Simulation summary

[DFT (LDA)] GaS homobilayer, both layers in the same orientation, stacked AbbA AbbA, layers pressed together at 2 GPa, registry given from bottom to top, anions as capital letters (remark: not checked against measurements): relative energy (enthalpy) with respect to AbbA BccB stacking = 140.33 meV per unit cell, vertical distance between the nearest atomic planes of adjacent layers = 3.394 angstrom